Calculated properties

vitreous GeO2, reaction Ge-O + CH3OH → Ge-OCH3 + H-O of one molecule with one Ge-O bond, for one 1.75 Å Ge–O bond chosen for its low-energy transition state, attacked Ge coordinated by 4 O, leaving O by 2 Ge, Ge–O–Ge angle 113° | PBE0-D3(BJ) on r2SCAN+rVV10 geometries (remark: a learned potential made the glass; the attacked bond doesn't fully break) | theoretical E_g(Γ) at the transition state: 5.78 eV | theoretical Γ-point band gap of the product supercell: 5.20 eV
bare Pt(111), surface Pt atom (bonded to 9 Pt, and to Zn of the adsorbate; level with the adsorbate-free surface's top heavy atom; one of 3 alike) beside the adsorbed product of the step ZnEt2 → ZnEt* + Et*, coverage 0.94 per nm² | RPBE ΔSCF on r2SCAN+rVV10 geometries (remark: its lab check passed, but had no case like this; the program warned about the relaxation's electronic state; the product may have lower forms) | Pt 4f7/2 core-level binding energy (CLBE, Fermi-level reference, aligned to one measured peak): 70.86 eV | platinum 4f7/2 core-electron binding energy shift (ΔCEBE) from the same level in the substrate: -0.20 eV
amorphous indium-gallium oxide (3:1 In:Ga), Ga atom (with a share of the trapped electrons; neighbours O at 1.88, 1.88 and 1.93 Å; nearest metal Ga at 2.56 Å; 1.51 Å from the defect) at an O vacancy (charge 0; the missing O was bonded to 2 In and 2 Ga; nearest metals Ga at 1.5 Å, Ga at 1.7 Å, In at 2.5 Å, In at 2.7 Å and In at 3.6 Å) | LAK on r2SCAN geometries (remark: such values missed their lab check; a learned potential made the glass) | ⁷¹Ga quadrupole coupling C_Q (eQV_zz/h): 23.1 MHz | quadrupole asymmetry parameter η: 0.73
amorphous In-Ga oxide (In:Ga = 2:1), O atom (bonded to 1 In and 2 Ga; 3.25 Å from the defect) at interstitial H (charge -1; as H on metal; nearest metals In at 1.8 Å, In at 2.0 Å, In at 3.0 Å, In at 3.4 Å and Ga at 3.5 Å) | DFT-r2SCAN (remark: not checked against measurements; a learned potential made the glass; usually not the lowest form at this charge; includes a lasting rearrangement of the glass; without the cell's charged background, about 0.2 eV higher per unit of positive charge; with the core hole its sign may differ) | initial-state O 1s core-level binding energy shift relative to the O average in the defect-free film: 0.34 eV | initial-state contribution to the O 1s binding energy shift, referenced to the same atom with no defect present: -0.03 eV
AbC BaC-stacked HfSSe on HfSe2, with HfSSe ordered S-Hf-Se from the bottom, stacking listed bottom to top, anions in uppercase, layers strained to a common in-plane lattice constant | rev-vdW-DF2 (remark: not checked against measurements) | energy of the valence band top measured from the vacuum level above: -5.642 eV | conduction band minimum relative to the top vacuum level: -5.259 eV
reaction Hf(HN(CH3)2)(N(CH3)2)(NH2)* → Hf(N(CH3)2)(NH2)* + HN(CH3)2* on Hf/N-terminated HfN(100) | r2SCAN+rVV10//rev-vdW-DF2 (remark: this method puts whole depositions too far uphill) | reaction energy at infinite separation of the adsorbed species: -0.12 eV
β-Si3N4(0001) (6.0 NH2/nm², 6.0 NH/nm²) after uptake of 5.3 HF/nm², removal of one surface atom as SiF4(g), cell area 1.50 nm² | r2SCAN+rVV10 (remark: not checked against measurements; an upper bound) | E_rem, lowest value among the sites found, any ligands sourced from the surface: 7.15 eV
4H-silicon carbide, substitutional Ca on the Si site, 4H polytype, charge +1, spin 3/2, on the quasi-cubic site of Si, about Cs symmetry, nucleus: C with 3 Si at 1.83 to 1.85 Å and 1 Ca at 2.24 Å, 3.65 Å from the atom with the most spin, mean of 2 alike | PBEsol on HSE06 geometries (remark: a state with opposed spins is lower; the ground state is unsure) | isotropic ¹³C hyperfine coupling constant: 9.05 MHz | ¹³C anisotropic hyperfine parameter b (A∥ = a + 2b): 11.9 MHz | atomic spin population (Voronoi partitioning): 0.375 electrons
amorphous-phase Ga2O3, O atom (bonded to 3 Ga; 2.96 Å from the defect) at an O vacancy holding two H (charge +2; as one H on metal and a hydroxyl; the missing O was bonded to 3 Ga; nearest metals Ga at 1.8 Å, Ga at 1.9 Å, Ga at 2.3 Å, Ga at 3.0 Å and Ga at 3.7 Å) | DFT-r2SCAN (remark: not checked against measurements; a learned potential made the glass; without the cell's charged background, about 0.2 eV higher per unit of positive charge; with the core hole its sign may differ) | initial-state O 1s core-level binding energy shift relative to the O average in the defect-free film: 0.75 eV | initial-state contribution to the O 1s binding energy shift, referenced to the same atom with no defect present: 0.43 eV
amorphous HfAl2O5, reaction Hf-O + NH3 → Hf-NH2 + H-O of one molecule with one Hf-O bond, at one 1.96 Å bond picked for a low product, with the attacked Hf bonded to 6 O, and the leaving O to 2 Hf at an angle of 139° to the bond | PBE0-D3(BJ) on r2SCAN+rVV10 geometries (remark: the same calculation in r2SCAN+rVV10 missed its lab check on reaction energies; a learned potential made the glass; other bonds change too; the search is unsure in glasses with a metal) | Δ_rE relative to the infinitely separated molecule and glass, negative if exoergic: -0.58 eV
*(CH3)2NNH2 → *CH3N(CH2)NH2 + *H on Mo(110) predosed with chlorine to 8.0 atoms nm⁻², A = 1.12 nm² | optB88-vdW//rev-vdW-DF2 (remark: the same calculation in rev-vdW-DF2 missed its lab check on clean surfaces' barriers; the layer rearranges into a higher form than its reference, and a lower one may exist; the barrier may be too high, as the path starts above the reactants' lowest state) | transition-state energy relative to the adsorbed reactant: 1.12 eV
amorphous indium-zinc oxide (5:1 In:Zn), O atom (bonded to 3 In and 1 Zn at 2.14 to 2.25 Å), defect-free, melt-quenched sample 6 | HSE06 on r2SCAN geometries (remark: such values missed their lab check; a learned potential made the glass) | oxygen-17 quadrupolar coupling C_Q: 2.32 MHz
amorphous indium gallium zinc oxide with an atomic ratio of In:Ga:Zn = 1:4:1, O atom (of those within 4 Å) whose 1s level changes most at interstitial H (charge -1) | r2SCAN ΔSCF (remark: not checked against measurements; a learned potential made the glass; without the cell's charged background, about 0.2 eV higher per unit of positive charge; some sites include a lasting rearrangement of the glass; most sites probably have a lower form) | average O 1s BE shift for the 4 sites with 1 In and 2 Ga nearest neighbors (vs. the O mean in the defect-free film): -0.52 eV | O 1s ⟨ΔE_b⟩ over the 4 sites with bonds to 1 In, 2 Ga and 1 Zn (zero at the mean O binding energy of the film without defects): -0.22 eV
TS2 for cleavage of the Al–As bond of the AlAs model cluster Al(OH)2(H2O)-AsH2 by HBr in water, 3 further explicit waters, etchant at 1 mol/L, its parts already together, direct path with no adduct; at this point: Al-Br forms and Al-As breaks | B3LYP-D4/C-PCM | r(Al–As_leaving): 2.549 Å | magnitude of the imaginary vibrational frequency: 61 cm^-1 | Al-Br distance (forming bond): 3.168 Å | attack angle relative to the bond to the leaving group: 176 degrees
fivefold-coordinated site on ScF3(100), ligand transfer F* + HBr → Br* + HF, which hands Br to a top Sc atom (originally bonded to 5 F), cell area 1.62 nm² | RPBE//r2SCAN+rVV10 (remark: r2SCAN+rVV10 missed its lab check on barriers; a higher saddle may lie on the way; a lower path may exist; a more strongly bound state lies off this path; the saddle covers only a later part of the step; the saddle may be that of another motion) | effective barrier including desorption, defined as the largest rise from any state to a later state: 0.70 eV
pristine InAs(110), adsorbed product of the step MoO2Cl2 → MoO2Cl* + Cl*, coverage = 0.64/nm2 | r2SCAN on r2SCAN+rVV10 geometries (remark: the product may have lower forms) | change in the vacuum energy level from the adsorbate-free to the adsorbate-covered surface: 0.31 eV
antipolar Pbca ZrO2 (001) slab in vacuum (6 cation layers), indexed with a = 10.1 Å, b = 5.3 Å, c = 5.1 Å, no adsorbates, Gd-doped in the first cation layer, 2 Gd on Zr sites and 1 O vacancy per 53 Å² cell | LDA on r2SCAN+rVV10 geometries (remark: not checked against measurements; includes a lasting rearrangement of the host) | dissolution energy of bixbyite Gd2O3 with displaced host cations forming monoclinic ZrO2: -0.353 eV per Gd | change in vacuum-level offset upon doping (face nearer the dopants minus far face): -0.07 eV
gas-phase dissociation HfH(NMe2)2 → HfH(NMe2) + NMe2 | CCSD(T)//ωB97X-D3(BJ) (remark: not checked against measurements; the spin-orbit correction may lower a closed shell slightly too much) | BDE(0 K): 3.93 eV
gallium(III) phosphide, defect pair of substitutional N on the P site and substitutional Si on the Ga site, global-minimum configuration found for each charge state | DFT-HSE06 (remark: not checked against measurements) | min eig(P_ij), elastic dipole tensor, q = -1, E_F − E_VBM = 0 (positive for expansion): -20.2 eV | second-largest principal value of the elastic dipole tensor P_ij at q = -1 with the Fermi level at the valence band edge (positive sign for expansion): -14.7 eV | largest eigenvalue of the defect force-dipole tensor at charge -1, with the Fermi level at the valence band edge (positive when the defect expands the lattice): 2.3 eV
monoclinic ZrO2 (space group P21/c), C on O's site next to Cl on O's site, charge 0, spin 1/2, on the O site with 4 Zr at a mean 2.21 Å and the O site with 3 Zr at a mean 2.09 Å, about C1 symmetry, nucleus: O with 3 Zr at 2.04 to 2.18 Å, 4.27 Å from the atom with the most spin | DD-PBE0 on HSE06 geometries (remark: this charge is never the stable one) | ¹⁷O Fermi contact term: -4.43 MHz | ¹⁷O anisotropic hfi parameter (A∥ − a)/2: -2.28 MHz | atomic spin population (Voronoi partitioning): 0.013 electrons
zinc-blende boron nitride, substitutional Pt on the B site | r2SCAN with HSE06 band edges (remark: spin-orbit coupling matters here, and is left out; less sure for a partly filled d or f shell; an unsure finite-size correction; the host's gap may be too narrow) | (2+/+) charge transition level above the VBM: 1.01 eV | (2+/+) charge transition level below the CBM: 4.78 eV
monoclinic hafnium dioxide, defect pair of substitutional Ba on the Hf site and substitutional S on the O site, charge +1, spin 1/2, on the O site with 3 Hf at a mean 2.08 Å, about C1 symmetry, nucleus: O with 3 Hf at 2.04 to 2.13 Å, 2.46 Å from the atom with the most spin | DFT-HSE06 (remark: this charge is never the stable one) | smallest-magnitude principal value of the ¹⁷O hyperfine tensor: -14.3 MHz | ¹⁷O HFC principal value A_ii (second largest in magnitude): -14.4 MHz | principal component of A(¹⁷O) with the largest absolute value: -61.2 MHz | core spin-polarisation contribution to A_iso(¹⁷O): 12.8 MHz
CH3CH2OH* → CH3CH2O* + H* on Ir(111) at a MeCp precoverage of 1.9 nm⁻², A = 1.61 nm² | RPBE//rev-vdW-DF2 | E_a,rev (from separately adsorbed products): 0.53 eV
Ir in place of one Ta atom 4.2 Å below the Si-terminated TaSi2(10-12) surface | rev-vdW-DF2 (remark: this method missed its lab check on pure metals) | substitution energy of Ir for Ta relative to bulk Ir and bulk Ta: 1.10 eV